Computed values

Task: estimate the TPSS result for hexagonal InAs in P6̄m2.
Answer: mean density of states in a window of roughly ±0.2 eV centred on EF 0.541 states/eV per atom

Q: What does r²SCAN+D3(BJ) give for trigonal Hf₂SnS₄Se₂ in P3m1 (biaxial ε∥ = +1.5%, (0001) plane)?
A: The lattice constant a is 3.735 Å, the c lattice constant is 17.88 Å, the density ρ is 5.855 g cm⁻³, the mean NN distance is 2.591 Å, the minimum first-shell distance around Se is 2.674 Å and the distance from Se to its farthest first-shell neighbor is 2.682 Å.

Q: What does PET-MAD-S 1.6 (machine-learned potential) give for tetragonal CdHgZn₂S₄ in I4̄2m (uniaxial strain ε = +1% along [001])?
A: The cell volume per atom is 22.5 Å³/atom.

Task: estimate the MACE-MPA-0 (machine-learned potential) result for tetragonal Ba₇AlBi₂O₂ in I4/mmm (remark: without LO-TO splitting).
Answer: highest optical phonon frequency at Γ 183 cm⁻¹

Q: What does DFT-PBEsol give for UAg2Si2 in P4/nmm?
A: The density ρ is 9.349 g cm⁻³, the mean NN distance is 2.595 Å and the average Ag-site bond length (first coordination sphere) is 2.508 Å.

Task: estimate the HISS result for trigonal Ni₂Mn in P3̄m1 (remark: not the ground state).
Answer: computed bandgap energy 0.00 eV

Q: What does PET-OMat-S (machine-learned potential) give for hexagonal ErPt₂Zn₃ in P6/mmm?
A: The incompressibility is 121 GPa.

Q: What does PBEsol+D3 give for rhombohedral As₂S₂Se in R3m (biaxial ε∥ = +1%, (0001) plane)?
A: The conduction-band effective mass is 0.18 m_e.